Ag2CrS2F (space group P-3m1), spins tetrahedral | HSE | calculated band gap: 1.72 eV
orthorhombic CdSr2MnO5 (space group Immm, orthorhombic) | LAK (remark: not the ground state) | calculated band gap: 1.09 eV
In8As3Sb5 (space group C222), on the lattice of In8P3Sb5 | GGA-PBEsol | calculated band gap: 0.00 eV
cubic KZnF3, +2.4% biaxial strain in the (110) plane | GW (G₀W₀@PBE) | calculated band gap: 7.35 eV